Formula, Space group, Case, Method, Remark, Result
complex of MoClF4 with SiH2ClF formed when MoF5 and SiH2Cl2 exchange ligands in the gas phase, -, multiplicity: doublet, ωB97M-V//ωB97X-D3(BJ), not checked against measurements, enthalpy at 298 K relative to the separated reactants -71.9 kJ/mol
HN(CH3)2* dissociation to CH3NHCH2* + H* at the (111) surface of nickel, -, -, RPBE//rev-vdW-DF2, -, activation barrier from the adsorbed reactant 1.05 eV; energy of the transition state relative to the gas-phase reactant 0.76 eV
[Al(C3H2O4)(H2O)4]⁺ cation in water, -, "octahedral, singlet, ligand bound by 2 carboxyl O; ligand, in any protonation state: malonate", ωB97M-V/SMD//B3LYP-D4 with 12 explicit outer waters, -, total intrinsic atomic orbital charge on the outer waters 0.55 e
reduced-density amorphous InGaZnO4 (ρ = 5.53 g cm⁻³), -, "Zn atom (bonded to 4 O at 1.89 to 2.08 Å), undefected host, quenched structure no. 7", r2SCAN with semicore states, such values missed their lab check; a learned potential made the glass, quadrupole coupling C_Q of ⁶⁷Zn 22.2 MHz
amorphous 2:1:3 indium-gallium-zinc oxide, -, "In atom (bonded to 6 O; 3.51 Å from the defect) at an O vacancy holding one H (charge +1; as H on metal; the missing O was bonded to 1 In and 2 Zn; nearest metals Zn at 2.0 Å, Zn at 2.2 Å, In at 2.5 Å, Zn at 3.0 Å and In at 3.1 Å)", DFT (r2SCAN), "such values missed their lab check, which had only other elements; a learned potential made the glass", quadrupole coupling C_Q of ¹¹⁵In 210 MHz; field-gradient asymmetry η 0.60
lone Sn atom on a substrate-free pristine 1H-MoS2 single layer, -, at the top of the penetration barrier, r2SCAN+rVV10, -, distance from the sheet's mid-plane 1.11 Å; Bader charge of Sn 0.97 e; Hirshfeld moment of Sn 0.00 μB; net spin moment 0 μB; shortest Sn-S distance 2.28 Å; shortest Sn-Mo distance 2.49 Å
appearance of H⁺ from gaseous C2H5Br under electron impact (co-products: CH3CHBr + 2 e⁻), -, parent molecule: bromoethane, B2GP-PLYP-D3(BJ)//ωB97X-D3(BJ), this method's mean absolute error is over its lab check's limit, thermochemical threshold energy at 0 K 17.66 eV
gaseous In(allyl), -, name: (allyl)indium, r2SCAN-D4//ωB97X-D3(BJ), not checked against measurements; a structure keeps a stray imaginary mode, vertical ionization energy 7.40 eV; adiabatic ionization energy 6.88 eV; vertical electron affinity 0.26 eV; adiabatic electron affinity 0.31 eV
Ti, P63/mmc, "C trapped at a vacancy, vacancies in equilibrium, under 1 bar each of CH4 and H2, if no compound forms", DFT (r2SCAN), "not checked against measurements; a site further from the vacancy may bind it more; beyond the dilute limit, so only a formal value", log10 of the solubility in C atoms per host atom (800 °C) -0.1
"aqueous conversion of [Pb(NH2OH)(H2O)5]²⁺ (distorted pentagonal pyramidal, singlet, ligand bound by 1 O on N, protonated at amine N) to [Pb(NH2OH)(H2O)5]²⁺ (pentagonal pyramidal, singlet, ligand bound by 1 amine N, protonated at O on N)", -, "ligand, in any protonation state: hydroxylamine", PBE0-D3(BJ)/SMD//B3LYP-D4 with no outer waters, not checked against measurements, standard Gibbs energy change at 25 °C 6.6 kJ/mol
amorphous In-Ga oxide (In:Ga = 1:2), -, "In atom (bonded to 6 O; 3.87 Å from the defect) at interstitial H (charge -1; as H on metal; nearest metals In at 1.8 Å, Ga at 1.9 Å, Ga at 3.2 Å, In at 3.3 Å and Ga at 3.7 Å)", DFT (r2SCAN), "such values missed their lab check, which had only other elements; a learned potential made the glass; usually not the lowest form at this charge", quadrupole coupling C_Q of ¹¹⁵In 165 MHz; field-gradient asymmetry η 0.77
zincblende Si0.5Ge0.5, F-43m, "interstitial S atom, ordered phase of the alloy, lowest-energy point on the hopping path", DFT (r2SCAN), a rival form or path lies close; not checked against measurements, relaxation volume (charge 0) 21.8 Å³
restructured bare (0001)-oriented beta-Si3N4 surface after exchanging 1.3 × 10¹⁴ N atoms/cm² for 3 Cl apiece, -, "reaction N(surface) + 3/2 Cl2(g) → 3 Cl(surface) + 1/2 N2(g), 1.50 nm² surface cell", rev-vdW-DF2//r2SCAN+rVV10, "not checked against measurements; a rebuilt layer, which a real surface needn't reach; its edge-sharing tetrahedra may be unusually reactive", mean reaction energy (from zero up to this coverage) -8.50 eV
gaseous SiCl2(C2H4), -, name: dichloro(ethylene)silicon, ωB97M-V//ωB97X-D3(BJ), -, C 2p share of the orbital emptied by vertical ionization 56 %; Cl 3p share of the orbital emptied by vertical ionization 16 %; Si 3p share of the orbital emptied by vertical ionization 15 %; H 1s share of the orbital emptied by vertical ionization 5 %; root-mean-square radius of the orbital emptied by vertical ionization 1.8 Å
GaAs (gallium arsenide), F-43m, "ordered alloy formed by replacing 1 out of every 8 Ga atoms with Ge, charge-neutral Ga7GeAs8 cell with F-43m symmetry, under [111] uniaxial tensile stress, remaining stresses zero", HSE06 on r2SCAN geometries, on a coarse k-mesh that may miss the band edges, "band gap (from the highest filled to the lowest empty level, so zero if the guest adds carriers, at r2SCAN's highest stress) 0.00 eV"
interface of fcc Cu and C2/m Al8Mo3 with Cu(111) ∥ Al8Mo3(010), -, "layers listed bottom to top, 16:1 commensurate supercell, up to 2.9% strain, close-packed directions misaligned by 1° between successive crystals", LAK + Landauer transport, "the same calculation in r2SCAN missed its lab check on sharp joins of pure metals; an idealized interface; sensitive to the cell, as the crystal has few channels", specific resistance 31.8 fΩ m²; mean electron reflection probability (incident from the lower Cu) 98.0 %; mean electron reflection probability (incident from the upper Al8Mo3) 42.9 %; Landauer conductance per area 0.02214 ×10¹⁵ S/m²
WO2Cl2 + Zn(C2H5)2 → WO2(C2H5)Cl + Zn(C2H5)Cl ligand-exchange transition state in the gas phase, -, on the singlet surface, ωB97X-D3(BJ), -, magnitude of the imaginary frequency 92 cm-1; total Hirshfeld charge on the first reactant's atoms 0.00 e
wurtzite GaN, P63mc, "vacancy of Ga next to a vacancy of N, net spin 0 μB at charge 0 and 1 μB at charge -1", DFT (r2SCAN), a lower electronic state was found; such energies were too low in their lab check, vertical emission energy if radiative (electron capture at charge 0) 0.22 eV; vertical photoionization energy (hole release from charge 0) 2.15 eV
reaction SiH3SiH2* → SiH3* + SiH2* on Mo/Si-terminated tetragonal MoSi2(110), -, -, optB88-vdW//rev-vdW-DF2, the same calculation in rev-vdW-DF2 missed its lab check; an adsorbate has partly split, activation barrier from the adsorbed reactant 0.48 eV
"ZrO2(-111) (monoclinic, clean surface)", -, "C atom (bonded to 3 H and N, and to Zr of the surface) of intact adsorbed HfCp(NMe2)3, adsorbate coverage of 0.75 per nm²", r2SCAN+rVV10, -, shortest bond length C-H 1.09 Å; longest bond length C-H 1.11 Å; bond length C-N 1.46 Å; bond length C-Zr (to the surface) 2.87 Å; height above the adsorbate-free surface's top heavy atom 1.2 Å
dissociation of adsorbed AlH2(CH3) into AlH(CH3)* and H* on Al-terminated Al3Ta(110), -, -, r2SCAN+rVV10//rev-vdW-DF2, the same calculation in rev-vdW-DF2 missed its lab check; the top lies below the separated reactants or products, activation barrier from the adsorbed reactant 0.73 eV; energy of the transition state relative to the gas-phase reactant -1.73 eV
oxygen atom adsorbed on the Al/Rh termination of RhAl(110), -, "4 O* per cell, areal density 5.3 nm⁻², weakest-binding O at its minimum-energy site, other O* staying adsorbed", rev-vdW-DF2, -, height of O above the clean surface's top atoms 1.13 Å; distance from O to the nearest Al 1.79 Å; distance from O to the nearest other O of the layer 3.06 Å; Bader charge of O -1.43 e
an O vacancy in amorphous In-Ga-Zn oxide (In:Ga:Zn = 1:3:2), -, mean over O sites bonded to 1 Ga + 3 Zn, DFT (r2SCAN), a learned potential made the glass; not checked against measurements, energy relative to the average O site (charge +2) -0.21 eV
MoCl4* dissociation to MoCl3* + Cl* on C2H5/Mo(110) with 3.6 C2H5 species/nm², -, surface cell area 1.12 nm², rev-vdW-DF2, further bonds break past the saddle, Mo-Cl distance in the transition state (breaking bond) 2.81 Å; magnitude of the transition state's imaginary frequency (rigid slab) 94 cm-1; net Bader charge on the adsorbate in the transition state -1.79 e; zero-point correction to the forward barrier -0.01 eV
O2 adsorbed on Ir(111) already carrying 5.8 O adatoms per square nanometre, -, surface cell area 1.03 nm², r2SCAN+rVV10//rev-vdW-DF2, the same calculation in rev-vdW-DF2 missed its lab check on clean surfaces, adsorption energy (negative if bound) -1.30 eV; change in adsorption energy from the clean surface (positive if weaker) 0.24 eV
gas-phase reaction e + Cr(CO)6 → CO⁺ + Cr(CO)5 + 2e, -, -, B2GP-PLYP-D3(BJ)//ωB97X-D3(BJ), this method's mean absolute error is over its lab check's limit, thermochemical threshold energy at 0 K 16.08 eV
P substituting for Co at the coincidence interface of Si-terminated CoSi2(111) with Ta-terminated WC-type TaN(0001), -, "areal solute density 1/0.86 nm⁻², commensurate 7:12 surface cells, θ = 10.9°, ε(TaN) = -2.2%, -2.2%", DFT (r2SCAN), "this method missed its lab check; an idealized interface, with no sites tried inside the TaN; the conductor would break within itself first", Rice-Wang change in the work of separation per solute atom (negative if embrittling) (solute on the TaN fracture surface) -2.38 eV; change in the work of separation per area (solute on the TaN fracture surface) -0.45 J/m²
O vacancy in a stack of amorphous Ta2O5 sandwiched between TiN(001) electrodes, -, "2.1 angstrom from the electrode's outer atomic plane at interface no. 2, bonding partners 2 Ta and 1 Ti, 8.6×10¹³ per square centimetre", DFT (PBEsol), one site in one model; not checked against measurements, "formation energy at the electrode's Fermi level (against O2 molecules) 5.87 eV; scavenging energy to move this site's O into the electrode (negative if favourable) (on an inner site of the electrode's N, which is pushed towards the interface or into it) 6.30 eV; scavenging energy to move this site's O into the electrode (negative if favourable) (in a vacancy of N that the electrode already has) 1.50 eV; energy to move this site's O to the nearer interface (negative if favourable) 3.19 eV"
the gas-phase reaction NbO(OMe)3 → NbO(OMe)2 + OMe, -, -, ωB97M-V//PBE0-D3(BJ), not checked against measurements, bond dissociation enthalpy at 298 K 440.5 kJ/mol; Gibbs energy of reaction at 298 K and 1 bar 386 kJ/mol; Gibbs energy of reaction at 500 K and 1 bar 347 kJ/mol; Gibbs energy of reaction at 700 K and 1 bar 309 kJ/mol
(111) surface of gold carrying 0.9 Cl per nm² on the terrace, -, "etch step *AuCl2 + *Cl → AuCl3(g) (the Au is an adatom, and takes Cl from the terrace), 1.16 nm² surface cell", rev-vdW-DF2//r2SCAN+rVV10, not checked against measurements; no saddle was found, activation barrier 3.40 eV
gas-phase reaction CF → C + F, -, -, a collision-limit estimate on ωB97M-V//PBE0-D3(BJ), not checked against measurements, log10 of an upper bound on the high-pressure rate constant in s⁻¹ (200 °C) -45.8; log10 of an upper bound on the high-pressure rate constant in s⁻¹ (300 °C) -35.1; log10 of an upper bound on the high-pressure rate constant in s⁻¹ (400 °C) -27.5
gas-phase dipolar dissociation e⁻ + Au(PF3) → Au⁺ + PF3⁻ + e⁻, -, -, B2GP-PLYP-D3(BJ)//ωB97X-D3(BJ), not checked against measurements, thermochemical threshold energy at 0 K 10.37 eV